First-principles data

Au5Ta3 (P4/mmm) by BEEF-vdW -> near-Fermi-level density of states (DOS, window half-width ≈ 0.2 eV) 0.772 states/eV per atom